* adsorbed Zn(C2H5)2 on Ru(0001) with preadsorbed Zn at 15.7 atoms/nm², supercell area of 1.02 nm²: rev-vdW-DF2 shortest Zn_ads–Zn_surf distance 2.67 Å, r(Zn–C) within the adsorbate 2.01 Å, r(C–C) within the adsorbate 1.53 Å